Crystal, Symmetry, Case, Method, Remark, Result
Ge1 Sn1 Sr2 Zn2, "P6̄m2, hexagonal", -, GGA-PBEsol, -, volume 26 Å³ per atom
Ca3 Mg3 Ni4 O12, "Cmmm, orthorhombic", -, GGA-PBEsol, -, formation energy -1.8 eV per atom
Ag1 Fe2 Pd6, -, "(001)-oriented film, ~8 Å thick, indexed on the ordered crystal's axes", MS0, -, work function 4.3 eV
Pb4 Se1 Te3, "P1̄, triclinic", "Bi substitutional on Pb (BiPb) (next to 1 Se and 5 Te), site fraction 1/16", r²SCAN+rVV10, -, substitution energy 1.3 eV
Mg2Zn4S5Se, Cm, "In substituting for Zn (site 2 of 4), 1 in 12", HSE, doubtful, net spin moment of the cell 1 μB
Mo1 S2 Se2 W1, "Pmn2₁, orthorhombic", "Cr substitutional on W (CrW), site fraction 1/4", r²SCAN+rVV10, -, lattice constant a 3.224 Å; lattice constant b 12.91 Å; lattice constant c 5.574 Å; mean distance from the doped site to its 6 nearest neighbours 2.395 Å; change in volume per atom -1.013 %
In1 Ni2 Sc2, -, "(100)-oriented film, ~7 Å thick, indexed on the ordered crystal's axes", r²SCAN, -, work function 3.4 eV
Al1 Hf1 In1 Zr1, "P4mm, tetragonal", "Sn substitutional on In (SnIn), site fraction 1/8", BEEF-vdW, -, density of states within about 0.4 eV of the Fermi level 0.667 states/eV per atom